{"formula": "rhombohedral ordered ZnSn₀.₅Ge₀.₅O₃", "sg": "R3, no. 146", "xc": "SevenNet-0 (machine-learned potential)", "bulk modulus [GPa]": 183}
{"formula": "trigonal ordered Sn₀.₂Si₀.₈C", "sg": "P3m1, no. 156", "case": "ε_biax = +1.5% in the (0001) plane", "xc": "GW (G0W0@PBEsol)", "calculated band gap [eV]": 1.75}